First-principles data

Ag5In in No. 38 | r²SCAN | intraband plasma frequency 7.00 eV | vF,rms 11.7 ×10⁵ m/s | product of electrical resistivity ρ and carrier mean free path λ 12.5 ×10⁻¹⁶ Ω m² | smallest principal plasma frequency 6.56 eV | ħω_p (max) 7.69 eV | electrical resistivity times electron mean free path (ρ·λ) for transport along the best axis 10.7 ×10⁻¹⁶ Ω m²